Calculated properties

beta-CSi, Co incorporated on the C sublattice, defect charge +1, off-center Co resembling an interstitial next to a vacancy, scattering by free carriers excluded, 1e20 defects per cm³ | PBEsol (partly with r²SCAN force constants) + T-matrix and Boltzmann transport (remark: the same calculation in r2SCAN missed its lab check on dopants that give free carriers; the defect's scattering is probably a little low; may not be converged in the phonon mesh; from a small supercell, whose images affect the defect strongly; rough, as a distortion around the defect is nearly unstable) | loss of lattice thermal conductivity (LTC) at 300 K: 74 % | increase in inverse thermal conductivity at 300 K: 5.9 m K/kW
H interstitial at the a-SiO2/a-InGaZnO4 interface, structural model 2, host a-SiO2, depth from interface 2: 2.0 Å, bonded neighbors: 1 O at q = +1, 1 Ga and 1 In at q = -1 | HSE06 (remark: one site in one model) | net spin moment, q = +1: 0.00 μB | shortest interatomic distance from the H atom to a bonded neighbour, O, charge state +1: 0.975 Å | IAO charge of the H atom, charge state +1: 0.39 e
(01-12) facet of InF3, reaction In(OCH3)* + F* + CH3OH(g) → In(OCH3)2* + HF(g) at a top In atom (originally bonded to 6 F), 1.17 nm^2 surface supercell | ωB97M-V//r²SCAN+rVV10 (remark: not checked against measurements) | energy change on ligand uptake: 0.19 eV
InGaZnO4 (space group P2/m), Al on Zn's site next to interstitial O, Ga and Zn ordered in rows, charge 0, spin 1/2, about C1 symmetry, nucleus: In with 6 O at 2.16 to 2.23 Å, 3.44 Å from the atom with the most spin | HSE06 (remark: this charge is never the stable one; the isotropic part lacks core polarization) | principal ¹¹⁵In hyperfine coupling constant of smallest magnitude: 2.33 MHz | indium-115 hyperfine tensor eigenvalue with the second-largest absolute value: 2.45 MHz | ¹¹⁵In HFC tensor principal value of greatest magnitude: 3.46 MHz
amorphous In-Ga-O with In:Ga = 1:2, O atom (neighbours Ga at 1.89 Å (which has 4 O), Ga at 1.94 Å (3 O), In at 2.23 Å (5 O), In at 2.24 Å (6 O); 2.74 Å from the defect) at an O vacancy (charge +1; the missing O was bonded to 3 Ga; nearest metals Ga at 1.8 Å, Ga at 2.3 Å, Ga at 2.7 Å, Ga at 2.9 Å and Ga at 3.0 Å) | HSE06 on r²SCAN geometries (remark: a learned potential made the glass; it may ionize in a larger cell; this form is never the stable one in HSE06) | s-orbital spin population in the atom's PAW sphere: 0.008 electrons | on-site p spin magnetisation within the PAW radius: 0.035 electrons
the reaction MoI* → Mo* + I* on Mo(110) precovered with 14.3 Si per nm², 1.12 nm² cell | harmonic transition-state theory on r²SCAN+rVV10//rev-vdW-DF2 (remark: the same calculation in rev-vdW-DF2 missed its lab check on clean surfaces' barriers; the surface itself rearranges; an adsorbed state may be short-lived; the layer rearranges into a higher form than its reference, and a lower one may exist) | log10 of the forward rate coefficient in s⁻¹ at 200 °C: 9.6 | log10 of the forward rate coefficient in s⁻¹ at 300 °C: 10.1 | log10 of the forward rate coefficient in s⁻¹ at 400 °C: 10.4
atomic F adlayer on Cu(111), cell cross-section 0.9 nm^2 | harmonic free energies on r²SCAN+rVV10//rev-vdW-DF2 (remark: rough, and ignores reactions; a lower bound, as no denser layer was counted) | equilibrium coverage at 200 °C and 10 Pa F2: 17.7 per nm² | equilibrium coverage at 300 °C and 10 Pa F2: 17.7 per nm² | equilibrium coverage at 400 °C and 10 Pa F2: 17.7 per nm²
surface reaction NH2(a) → NH(a) + H(a) on Ir(111) at a pre-existing NH coverage of 7.8 nm⁻², cell cross-section 1.03 nm^2 | RPBE//rev-vdW-DF2 (remark: the barrier may be far too high, as the path may not begin at the reactant's lowest pose; the layer rearranges into a higher form than its reference, and a lower one may exist; the barrier may be too low, as DFT didn't follow the whole path) | activation barrier relative to the adsorbed reactant: 1.81 eV | transition-state energy relative to the separately adsorbed products: 1.08 eV | transition-state destabilisation relative to the clean surface, both energies referenced to the gas (positive = less stable): 1.38 eV
pseudomorphic platinum on a single layer of WSe2 | rev-vdW-DF2 (remark: the same calculation in r2SCAN+rVV10 missed its lab check on wetting; the program warned about an electronic state) | binding energy per atom of the first monolayer relative to free atoms (positive = bound): 3.51 eV
Al at the coincidence interface of Ir(111) with bcc Ta(110), one solute atom per 0.77 nm², matched at 6:5 surface cells, rotated by 19.5°, Ta strained by 0.8% and -1.3% | r2SCAN (remark: this method missed its lab check; an idealized interface, with no sites tried inside the Ta; the conductor would break within itself first) | Rice-Wang embrittlement energy per solute atom, signed negative for embrittlers and positive for cohesion enhancers, solute ending up on the Ta fracture surface: 1.52 eV | change in work of separation per area for cleavage that leaves the solute on tantalum: 0.32 J m-2
Ru (space group #225), twin lamella with a thickness of 3d (d = interplanar spacing) on (111), both interfaces combined | r2SCAN (remark: not checked against measurements) | fault energy per unit area: -548 mJ/m² | unrelaxed fault energy: -383 mJ/m²
polar orthorhombic (Pca21) Hf0.5Zr0.5O2 with Ce on 9.38% of the cation sites, fully relaxed, single Zr15Hf14Ce3O64 SQS | r²SCAN+rVV10 | cell parameter a: 5.279 Å | unit-cell edge b: 5.081 Å | c lattice parameter: 5.109 Å
c-Si, vacancy–N complex (V_Si–N_Si), spin-polarized, total moment 1 μB at charge state 0 and 0 μB at charge state -1 | HISS (remark: the spin is unsure; such values missed their lab check) | vertical defect-to-conduction-band transition energy, initial charge -1: 0.67 eV | E_em^vert (h⁺ capture, initial q = -1): 0.75 eV | vertical photoionisation energy for hole release from charge state 0: 1.39 eV
amorphous In-Ga oxide (In:Ga = 1:1), O atom (bonded to 3 In and 1 Ga at 1.83 to 2.58 Å), defect-free, quenched sample 3 | r²SCAN with semicore states (remark: such values missed their lab check; a learned potential made the glass) | oxygen-17 quadrupolar coupling C_Q: -3.22 MHz
amorphous In-Zn oxide (In:Zn = 1:2), Zn atom (neighbours O at 1.90, 1.91 and 1.92 Å; nearest metal Zn at 2.92 Å), defect-free, quenched sample 2 | HSE06 ΔSCF on r²SCAN geometries (remark: not checked against measurements; a learned potential made the glass) | core-electron binding energy shift ΔCEBE of Zn 2p from the Zn mean in the defect-free film: 0.69 eV
BN (space group F-43m), vacancy of N, charge +2, spin 1/2, about Td symmetry, nucleus: B with 3 N at 1.49 Å, with the most spin, mean of 4 alike | r²SCAN on HSE06 geometries | ¹¹B nuclear quadrupole coupling eQV_zz/h: 3.57 MHz | N↑ − N↓ in the atom's Voronoi cell: 0.174 electrons